r2SCAN+SOC run on SrAg2Te2 in I4/mmm, Se substituting for Te, 1 in 18 finished: substitution energy = -0.31 eV
HSE03 run on Ti4C2SSe in P-6m2, As dopant on a S site, 1/4 substitution finished: density of states within about 0.4 eV of the Fermi level = 0.233 states/eV per atom